First-principles data

| crystal | system | functional | remark | result |
|---|---|---|---|---|
| Ge-doped monoclinic ZrO$_{2}$ (P21/c) with 3.12% of cation sites doped and uncompensated O vacancies on 3.12% of O sites | cell and ions relaxed to zero stress, single Zr$_{31}$GeO$_{62}$ SQS cell | HSE06 | not checked against measurements | computed energy band gap (counting any defect levels) 2.16 eV |
| P21/c ZrO$_{2}$ with 6.25% of the cations replaced by Gd and 6.25% by Ta | cell and ions relaxed to zero stress, single Zr$_{28}$Gd$_{2}$Ta$_{2}$O$_{64}$ SQS cell | r2SCAN+rVV10 | not checked against measurements; 4f levels left out | computed energy band gap (counting any defect levels) 4.03 eV |
| 180° domain boundary on (11$\bar{2}$0) in wurtzite AlP | armchair polarity-inversion boundary at +3% biaxial strain across the c axis | HSE06 on r2SCAN+rVV10 geometries | not checked against measurements; small changes of the gap are unreliable | computed energy band gap (of a single domain, on the supercell's k-mesh) 2.51 eV; computed energy band gap (with the walls, on the supercell's k-mesh) 2.43 eV; ΔE$_{VBM}$ relative to a single domain 0.08 eV; ΔE$_{c}$ relative to a single domain -0.01 eV |
| Li-Ti co-doped wurtzite GaN with 12.5% Li and 25% Ti on the cation sites | cell and ions relaxed to zero stress, single Ga$_{30}$Ti$_{12}$Li$_{6}$N$_{48}$ SQS cell | GGA-PBEsol | the same calculation in HSE06 missed its lab check | computed energy band gap (counting any defect levels) 1.26 eV |
| Mg-Si co-doped wurtzite AlN with 16.7% Mg and 16.7% Si on the cation sites | (0001) film, 0% biaxial strain, one Al$_{32}$Mg$_{8}$Si$_{8}$N$_{48}$ SQS | LDA | the same calculation in HSE06 missed its lab check | computed energy band gap (counting any defect levels) 3.07 eV |
| a 5-layer stack of WSe2 in AbA BcB AbA BcB CaC stacking | sites lettered from the bottom, anions in capitals | LDA | not checked against measurements | computed energy band gap 0.98 eV |
| Ca-Si co-doped wurtzite GaN with 16.7% Ca and 16.7% Si on the cation sites | 0 GPa, one Ga$_{32}$Ca$_{8}$Si$_{8}$N$_{48}$ quasirandom supercell, lowest of the unconstrained ferroelectric switching paths found, 48 formula units | HSE06 on r2SCAN+rVV10 geometries | - | computed energy band gap (at the transition state) 2.59 eV |
| P21/c HfO$_{2}$ with 6.25% of the cations replaced by Al and 6.25% by Nb | ε$_{xx}$ = ε$_{yy}$ = -2% referred to the polar phase's (001) plane, this phase's own lowest-energy orientation, one SQS realization, Hf$_{28}$Al$_{2}$Nb$_{2}$O$_{64}$ | GGA-PBEsol | not checked against measurements | computed energy band gap (counting any defect levels) 3.09 eV |
| 180° domain wall of (010) orientation in Hf$_{0.5}$Zr$_{0.5}$O$_{2}$ in its polar orthorhombic Pca2_1 structure | with the tetragonal pattern kept and the polar layers in register, cations ordered in planes that alternate along c, at -3% biaxial strain across the polar axis | r2SCAN+rVV10 | not checked against measurements | computed energy band gap (of a single domain, on the supercell's k-mesh) 4.49 eV; computed energy band gap (with the walls, on the supercell's k-mesh) 4.36 eV; ΔE$_{VBM}$ relative to a single domain 0.14 eV; ΔE$_{c}$ relative to a single domain 0.01 eV |
| NaCl-type ZnO with Be substituting 25% of the cations | cell and ions relaxed to zero stress, single Zn$_{36}$Be$_{12}$O$_{48}$ SQS cell | r2SCAN+rVV10 | the same calculation in HSE06 missed its lab check | computed energy band gap (counting any defect levels) 2.04 eV |
| rutile-type TiO$_{2}$ | C2/m phase, (111) film, biaxial strain of -0.5% | HSE06 on r2SCAN+rVV10 geometries | not checked against measurements | computed energy band gap 3.41 eV |
| Pca2₁ ZrO$_{2}$ with 3.12% Ba on cation sites, compensated by vacancies on 1.56% of O sites | ε$_{xx}$ = ε$_{yy}$ = -2% referred to the polar phase's (111) plane, this phase's own lowest-energy orientation, one SQS realization, Zr$_{31}$BaO$_{63}$ | r²SCAN | not checked against measurements | computed energy band gap (counting any defect levels) 4.21 eV |
| Mg-Ti co-doped wurtzite AlN with 8.33% Mg and 8.33% Ti on the cation sites | (0001) thin film, in-plane biaxial strain -3%, one Al$_{40}$Mg$_{4}$Ti$_{4}$N$_{48}$ quasirandom supercell, homogeneous ferroelectric switching along the path through the planar h-BN-like configuration | HSE06 on r2SCAN+rVV10 geometries | - | computed energy band gap (at the transition state) 2.39 eV |
| layered h-AlN (constrained flat) doped with 8.33 cat.% Mg and with O on 8.33% of the anion sites | cell and ions relaxed to zero stress, single Al$_{44}$Mg$_{4}$N$_{44}$O$_{4}$ SQS cell | GGA-PBEsol | the same calculation in HSE06 missed its lab check | computed energy band gap (counting any defect levels) 3.07 eV |
| Zr-substituted perovskite SrTiO$_{3}$ (1 Zr on Ti sites per 4 formula units) | P4 structure, (001) film constrained to the SrRuO$_{3}$ lattice | r2SCAN+rVV10 | not checked against measurements; functionals give different space groups; for one orientation of the dopants | computed energy band gap 2.47 eV |
| Sr-doped m-ZrO$_{2}$ (P21/c, 6.25% cation substitution, charge-compensating vacancies at 3.12% of O sites, dopants sequentially filling neighboring cation planes normal to the polar-phase b axis) | no external stress, supercell composition Zr$_{30}$Sr$_{2}$O$_{62}$ | LDA | not checked against measurements | computed energy band gap (counting any defect levels) 3.49 eV |
| layered hexagonal (held flat) GaN with Sc on 50% of the cation sites | clamped to the wurtzite phase's (0001) plane at -3% biaxial strain, one quasi-random Ga24Sc24N48 cell | HSE06 on r2SCAN+rVV10 geometries | this method missed its lab check | computed energy band gap (counting any defect levels) 2.82 eV |
| perovskite SrTiO3 with 4 Ca for Sr in 8 formula units | one quasi-random cell, (001) film at +2% biaxial strain, space group Pm | HSE06 on r2SCAN+rVV10 geometries | not checked against measurements; for one orientation of the dopants | computed energy band gap 3.83 eV |
| magnesium and tantalum co-doped AlN, hexagonal BN-like polymorph with planarity enforced, 16.7% and 8.33% of cation sites respectively | pinned to the wurtzite polymorph's (0001) surface mesh, biaxial in-plane strain of +1%, cation disorder from a single Al$_{36}$Mg$_{8}$Ta$_{4}$N$_{48}$ SQS | HSE06 on r2SCAN+rVV10 geometries | this method missed its lab check | computed energy band gap (counting any defect levels) 1.52 eV |
| perovskite compound BaTiO$_{3}$ | coherent (001) epilayer on SrRuO$_{3}$ substrate, SG P4mm | r2SCAN+rVV10 | not checked against measurements | computed energy band gap 2.27 eV |
| B3-type GaN with cation-site occupancies of 12.5% Ca and 12.5% Ti | cell and ions relaxed to zero stress, single Ga$_{36}$Ca$_{6}$Ti$_{6}$N$_{48}$ SQS cell | LDA | the same calculation in HSE06 missed its lab check | computed energy band gap (counting any defect levels) 1.62 eV |
| B3-type AlN with cation-site occupancies of 4.17% Ca and 4.17% Ti | cell and ions relaxed to zero stress, single Al$_{44}$Ca$_{2}$Ti$_{2}$N$_{48}$ SQS cell | r²SCAN | the same calculation in HSE06 missed its lab check | computed energy band gap (counting any defect levels) 2.32 eV |
| perovskite SrHfO$_{3}$ with 1 Mg and 2 Ta both substituting for Hf per 8 formula units | energetically most favorable arrangement found, stress-free cell (P$\bar{1}$) | HSE06 on r2SCAN+rVV10 geometries | not checked against measurements | computed energy band gap 5.06 eV |
| wurtzite ZnO with Al on 12.5% of the cation sites and compensating vacancies on 6.25% of the cation sites | stress-free, one quasi-random Zn39Al6O48 cell | HSE06 | this method missed its lab check | computed energy band gap (counting any defect levels) 2.55 eV |
| bilayer of MoSSe (S-Mo-Se from the bottom) on MoSSe (Se-Mo-S from the bottom) in AbA CbC stacking | site order: bottom to top, uppercase = anion | LDA | not checked against measurements | computed energy band gap 0.81 eV |
| Pca2₁ HfO$_{2}$ with 3.12% Ba on cation sites, compensated by vacancies on 1.56% of O sites | biaxially strained (0%) (111) film, single Hf$_{31}$BaO$_{63}$ SQS, coherent polarization reversal, O-crossing path through Pbcm (cation planes traversed) | HSE06 on r2SCAN+rVV10 geometries | - | computed energy band gap (at the transition state) 5.17 eV |
| antipolar Pbca ZrO$_{2}$ co-doped with 6.25% Y and 6.25% Sc on the cation sublattice and charge-compensated by 3.12% vacancies on the O sublattice | cell and ions relaxed to zero stress, single Zr$_{28}$Y$_{2}$Sc$_{2}$O$_{62}$ SQS cell | HSE06 on r2SCAN+rVV10 geometries | not checked against measurements | computed energy band gap (counting any defect levels) 5.14 eV |
| orthorhombic Pca2_1 Hf$_{0.5}$Zr$_{0.5}$O$_{2}$:Y (6.25% of cation sites) with compensating vacancies on 1.56% and additional uncompensated vacancies on 3.12% of the O sites | 0 GPa, one Hf$_{15}$Zr$_{15}$Y$_{2}$O$_{61}$ quasirandom supercell, lowest of the unconstrained ferroelectric switching paths found, 32 formula units | HSE06 on r2SCAN+rVV10 geometries | the saddle is unconfirmed | computed energy band gap (at the transition state) 2.09 eV |
| rutile TiO2 | (110) film strained 25% of the way to the lattice of IrO2, space group P42/mnm | HSE06 on r2SCAN+rVV10 geometries | not checked against measurements; its symmetry isn't settled; one mode may be slightly unstable | computed energy band gap 3.38 eV |
| Pca2₁ ZrO$_{2}$ with 6.25% Gd on cation sites, compensated by vacancies on 1.56% of O sites | (001) film, +2% biaxial strain, one Zr$_{30}$Gd$_{2}$O$_{63}$ SQS | r²SCAN | not checked against measurements; 4f levels left out | computed energy band gap (counting any defect levels) 3.94 eV |
| perovskite SrTiO3 with 1 Zr for Ti in 4 formula units | (110) film at +2% biaxial strain, space group P1 | HSE06 on r2SCAN+rVV10 geometries | not checked against measurements; for one orientation of the dopants | computed energy band gap 3.95 eV |
| NaCl-type AlN with B substituting 8.33% of the cations | cell and ions relaxed to zero stress, single Al$_{44}$B$_{4}$N$_{48}$ SQS cell | GGA-PBEsol | the same calculation in HSE06 missed its lab check | computed energy band gap (counting any defect levels) 3.25 eV |